Calculated properties

At the r2SCAN+rVV10 level, C16H14N2O3S2 in P-1, no. 2 shows a mean electron mass of 20.00 electron masses. At the HSE06 hybrid DFT level, YbBO3 in R-3c shows a calculated band gap of 4.53 eV. According to r2SCAN meta-GGA, Pd3Ni2Nb in Cmmm, no. 65 has a nearest neighbours (Ni–Pd) of 2.63 Å, a nearest neighbours (Nb–Ni) of 2.65 Å and a nearest neighbours (Pd–Pd) of 2.65 Å. At the r2SCAN meta-GGA level, Fe3CrHf2 in R-3m, no. 166 shows a plasma frequency of 2.42 eV, a rms Fermi velocity of 2.05 ×10⁵ m/s, a resistivity times mean free path of 18.9 ×10⁻¹⁶ Ω m², a lowest plasma frequency of 1.65 eV, a highest plasma frequency of 2.73 eV and a resistivity times mean free path along best axis of 15.4 ×10⁻¹⁶ Ω m². At the r2SCAN meta-GGA level, LaSi5 in C2/m, no. 12 shows a states at the Fermi level of 0.098 per eV per atom. According to r2SCAN meta-GGA, Rh2MnHf in Fm-3m, no. 225 has a log moment slope with log volume of 0.33 and a hydrostatic bulk modulus of 187 GPa. According to r2SCAN+U, PdCuAgF6 in P42nm, no. 102 has an electrons per atom (filled shells, F 2p) of 5.7 and a band centre from the Fermi level (filled shells, F 2p) of -4.48 eV. According to r2SCAN+rVV10, C11H15NO3 in P-1, no. 2 has a mean electron mass of 4.10 electron masses. At the r2SCAN meta-GGA level, In5Pt in P21/m, no. 11 shows a reflectance (450 nm) of 75 %, a reflectance (550 nm) of 76 %, a reflectance (633 nm) of 77 % and a reflectance (650 nm) of 77 %. At the r2SCAN meta-GGA level, Sc5Zn2Bi in I4/mcm shows a mean Bader basin volume (Sc) of 14.3 Å³, a mean Bader basin volume (Zn) of 29.3 Å³ and a mean Bader basin volume (Bi) of 40.9 Å³. According to r2SCAN meta-GGA, GaZn4Ba2 in P21/m, no. 11 has an electrons per atom (filled shells, Ga 4p) of 3.5 and a band centre from the Fermi level (filled shells, Ga 4p) of -1.74 eV. According to r2SCAN shifted to the HSE06 gap, AuAg5F4 in Cm, no. 8 has a calculated onset above band gap of 0.13 eV, an onset of direct absorption at 10 per μm of 2.84 eV, a direct absorption at 589 nm of 0.00 per μm and an efficiency of an ideal solar cell 0.5 μm thick by direct absorption of 16.5 %. According to r2SCAN meta-GGA, Cs2TlAlF6 in Fm-3m has a field gradient Vzz (Cs) of 0.00 ×10²¹ V/m², a field gradient Vzz (Tl) of 0.00 ×10²¹ V/m², a field gradient Vzz (Al) of 0.00 ×10²¹ V/m², a field gradient Vzz (F) of 6.53 ×10²¹ V/m² and a field gradient's asymmetry (F) of 0.00. At the r2SCAN+rVV10 shifted to the HSE06 gap level, C11H11NO5 in P-1, no. 2 shows an onset of direct absorption at 1 per μm of 3.83 eV, a calculated onset above band gap of 0.06 eV, an onset of direct absorption at 10 per μm of 3.83 eV, a direct absorption at 589 nm of 0.00 per μm and an efficiency of an ideal solar cell 0.5 μm thick by direct absorption of 0.2 %. According to r2SCAN meta-GGA, Al13Fe3 in R3c, no. 161 has a wavelength (dip in reflectance) of 530 nm and a reflectance (dip in reflectance) of 53 %. According to r2SCAN meta-GGA, CoNi4Cu5 in C2/m has a magnetisation of 0.40 T and a spin polarisation at Fermi level of -54 %. According to r2SCAN+rVV10, BeH2Br2 in C2/c, no. 15 has a mean Bader charge (Be) of 1.69 e, a mean Bader charge (H) of 0.00 e and a mean Bader charge (Br) of -0.84 e. According to r2SCAN meta-GGA, Ba2LaBiO6 in C2/m has a bulk modulus of 115 GPa. According to r2SCAN+U, UPaO4 in P4/mmm, no. 123 has a net moment of 0.50 μB per atom. At the r2SCAN meta-GGA level, MgZnSi2O6 in C2/c shows a distance to the next valence band of 0.00 eV. According to r2SCAN meta-GGA, Ir2MoTi3 in Cmmm, no. 65 has a unscreened plasma energy of free electrons of 3.53 eV, a least unscreened plasma energy over polarisations of 3.05 eV, a lowest plasmon of 11.51 eV, a sunlight absorbed by an opaque piece of 39 %, a daylight through a 10 nm film of 11 % and a width of hyperbolic range of 0.00 eV. According to r2SCAN meta-GGA, Pd6NiTa2 in P42/mnm, no. 136 has a nearest neighbours (Ni–Pd) of 2.68 Å and a nearest neighbours (Ta–Pd) of 2.69 Å. According to r2SCAN meta-GGA, AgMg2WO6 in P21/c has a distance to the next valence band of its spin of 0.00 eV. According to r2SCAN shifted to the HSE06 gap+SOC, CeBiNSe2 in P4/nmm has a refractive index at long wavelengths of 5.19, an electronic permittivity of 27.0, a refractive index at 589 nm of 3.72, a birefringence at long wavelengths of 2.243, a birefringence at 589 nm of 0.634 and an onset of direct absorption at 1 per μm of 0.44 eV. According to HSE06 hybrid DFT, Dy21Cs6S34Cl in C2/m, no. 12 (remark: 4f levels left out) has a calculated band gap of 2.75 eV. According to r2SCAN meta-GGA, CrB-type MoB has an electrons per atom (filled shells, Mo 4d) of 5.1, a band centre from the Fermi level (filled shells, Mo 4d) of -3.79 eV, an electrons per atom (filled shells, B 2p) of 2.4 and a band centre from the Fermi level (filled shells, B 2p) of -5.46 eV. According to HSE06 hybrid DFT, Sn8Ba13Si6As22 in I-42m, no. 121 has a calculated band gap of 1.18 eV. At the r2SCAN+U level, TcNiO2 in C2/m, no. 12 shows a states at the Fermi level per eV per atom of its element (Ni 3d) of 0.19, a states at the Fermi level per eV per atom of its element (Tc 4d) of 0.46 and a states at the Fermi level per eV per atom of its element (O 2p) of 0.047. According to r2SCAN+SOC, W2TlRbO8 in P-3m1, no. 164 has a r2SCAN gap with the coupling of 3.76 eV. At the r2SCAN meta-GGA level, Sn5Rh6Ca3 in Pmmn, no. 59 shows a volume of 20.7 Å³ per atom. At the r2SCAN meta-GGA level, Ta5Al3C in P63/mcm shows a volume of 15.4 Å³ per atom. At the r2SCAN meta-GGA level, MoTmO4Cl in C2/m, no. 12 shows a nearest neighbours (Mo–O) of 1.74 Å, a nearest neighbours (Tm–O) of 2.24 Å and a nearest neighbours (Tm–Cl) of 2.67 Å.